Q: What does GGA-PBE give for the (10-10) surface of C14 Be2V (space group P63/mmc) (3.8 Å film)?
A: The vacuum work function is 4.3 eV.

Task: estimate the GGA-PBE result for NbGe2 (0 0 1) (space group No. 139) (4.2 Å thick film).
Answer: vacuum work function 4.3 eV

Q: What does GGA-PBE give for a slab model of the (111) surface of GaFe3 (roughly 8 angstroms thick)?
A: The vacuum work function is 4.8 eV.

Task: estimate the GGA-PBEsol result for the (100) surface of IrPdGe (space group P4/nmm) (9.7 Å film).
Answer: vacuum work function 5.0 eV

Task: estimate the r2SCAN meta-GGA result for the (110) surface of CdO (space group Fm-3m) (5.0 Å film).
Answer: vacuum work function 4.9 eV

Task: estimate the GGA-PBEsol result for fluorite-type NiSi2 (1 1 0) (7.6 Å thick film).
Answer: vacuum work function 4.7 eV
Experimentally, NiSi2 (Fm-3m) has a work function of 5.03 eV.

Q: What does GGA-PBE give for the (110) surface of FeCoNi2 (space group Pmmm) (6.0 Å film)?
A: The vacuum work function is 5.1 eV.

Task: estimate the GGA-PBE result for the (100) surface of Zr2SiGe (space group Pmn21) (11.5 Å film).
Answer: vacuum work function 3.5 eV

Task: estimate the GGA-PBEsol result for NbTiGe2 (0 1 0) (space group No. 65) (7.0 Å thick film).
Answer: vacuum work function 4.0 eV

Task: estimate the GGA-PBEsol result for GePbCSn (11-20) (space group No. 156) (6.1 Å thick film).
Answer: vacuum work function 4.0 eV

Q: What does vdW-DF-cx give for a slab model of the (100) surface of MoWSi4 (t_film ≈ 9 Å, surface ∥ parent {110}_tet)?
A: The vacuum work function is 4.5 eV.

Task: estimate the HSE06 hybrid DFT result for the (111) surface of L12 Pd3Sn (space group Pm-3m) (9.2 Å film).
Answer: vacuum work function 4.8 eV

Task: estimate the r2SCAN meta-GGA result for FeB-type ZrSi (1 0 0) (10.4 Å thick film).
Answer: vacuum work function 2.6 eV

Q: What does r2SCAN meta-GGA give for a slab model of the (11-20) surface of ZrHf (roughly 8 angstroms thick)?
A: The vacuum work function is 3.1 eV.

Q: What does DFT-LDA give for a (10-10) film of NbN (about 8 Å thick, with Hf for the outermost Nb)?
A: The vacuum work function is 3.4 eV.

Task: estimate the GGA-PBEsol result for GeSi4C (11-20) (space group No. 156) (5.4 Å thick film).
Answer: vacuum work function 4.8 eV